r2SCAN+rVV10 predicts that the (2-1-12) surface of Ni2RhTe6 (P-31m) (ending in 3 Te over Ni2Rh) has an outward displacement of the outermost Te atoms relative to the slab centre of 0.02 angstrom.
r2SCAN+rVV10 gives the (100) KN3H8 surface (C222_1, no. 20) (top layer half a plane of K, then 2 H) an outward displacement of the outermost K atoms relative to the slab centre of -0.30 angstrom.
r2SCAN+U gives the (311) Fe2CdO4 spinel ferrite surface (top layer half a plane of Fe, then 2 O) an outward displacement of the outermost Fe atoms relative to the slab centre of -0.39 angstrom.
r²SCAN gives the (110) surface of YMn4Al8 (I4/mmm) (ending in half a plane of Mn over 2 Al) an outward displacement of the outermost Mn atoms relative to the slab centre of 0.11 angstrom.
r²SCAN predicts that the (001) SnPt5Si surface (P4/mmm, no. 123) (top layer half a plane of PtSn, then 2 Pt) has an outward displacement of the outermost Pt atoms relative to the slab centre of -0.18 angstrom and an outward displacement of the outermost Sn atoms relative to the slab centre of -0.19 angstrom.
r²SCAN predicts that the (001) SnTi3 surface (Cmcm, no. 63) (top layer SnTi3, then SnTi3) has an outward displacement of the outermost Ti atoms relative to the slab centre of -0.10 angstrom and an outward displacement of the outermost Sn atoms relative to the slab centre of 0.22 angstrom.
r2SCAN+rVV10 predicts that the (111) YbPo surface (Fm-3m, no. 225) (top layer half a plane of Po, then Yb) has an outward displacement of the outermost Po atoms relative to the slab centre of 0.07 angstrom.
r²SCAN gives the (11-20) Nb2Ta7 surface (P-3m1, no. 164) (top layer Nb2Ta7, then Nb2Ta7) an outward displacement of the outermost Ta atoms relative to the slab centre of -0.12 angstrom and an outward displacement of the outermost Nb atoms relative to the slab centre of -0.09 angstrom.
r²SCAN predicts that the (001) Al2Ga9Y3 surface (Immm, no. 71) (top layer Y, then 2 Ga) has an outward displacement of the outermost Y atoms relative to the slab centre of -0.22 angstrom.
r²SCAN gives the (101) surface of Y2Be2GeO7 (P-421m) (ending in Y over O) an outward displacement of the outermost Y atoms relative to the slab centre of -0.24 angstrom.
r2SCAN+rVV10 predicts that the (10-11) GdCsS2 surface (R-3m, no. 166) (top layer half a plane of Cs, then S) has an outward displacement of the outermost Cs atoms relative to the slab centre of 0.37 angstrom.
r²SCAN gives the (110) Ti3SrBa2O9 surface (Cmm2, no. 35) (top layer half a plane of SrO, then TiO2) an outward displacement of the outermost Sr atoms relative to the slab centre of -0.26 angstrom and an outward displacement of the outermost O atoms relative to the slab centre of 0.03 angstrom.
r²SCAN predicts that the (10-12) Cu2BaGeS4 surface (P3_121, no. 152) (top layer CuS2, then Ge) has an outward displacement of the outermost S atoms relative to the slab centre of 0.10 angstrom and an outward displacement of the outermost Cu atoms relative to the slab centre of -0.88 angstrom.
r2SCAN+rVV10 predicts that the (201) orthorhombic GeSe surface (top layer Se, then Se and 2 Ge) has an outward displacement of the outermost Se atoms relative to the slab centre of 0.04 angstrom.
r²SCAN predicts that the (001) CuCaO2 surface (P4/mmm, no. 123) (top layer half a plane of Ca, then CuO2) (remark: The ionisation energy lies outside the usual range, so it may be wrong) has an outward displacement of the outermost Ca atoms relative to the slab centre of -0.39 angstrom.
r²SCAN predicts that the (101) WCs2O4 surface (Pnma, no. 62) (top layer 2 O, then Cs) has an outward displacement of the outermost O atoms relative to the slab centre of -0.18 angstrom.